Simulation summary

| compound | case | method | energy difference E(S = 1/2) minus E(S = 3/2) [kJ/mol] | energy difference E(S = 5/2) minus E(S = 3/2) [kJ/mol] |
|---|---|---|---|---|
| gaseous Co(C12H28NP2Se2)2 (C12H28NP2Se2 has SMILES CC(C)P(=[Se])(N=P([Se-])(C(C)C)C(C)C)C(C)C) | from the crystal with space group P-1, 2 formula units per primitive cell | r²SCAN on an unrelaxed geometry taken from a crystal | 77 | 384 |